orthorhombic La2Al3Sn3 (Pmmm)
functional: r²SCAN
interband ε2 (0.5 eV): 71
interband ε2 (0.75 eV): 57
interband ε2 (1 eV): 51
interband ε2 (1.25 eV): 40
interband ε2 (1.5 eV): 34
interband ε2 (2 eV): 20

orthorhombic Fe2PdAl2B2 (Cmmm)
functional: r²SCAN
volume: 10.6 Å³/atom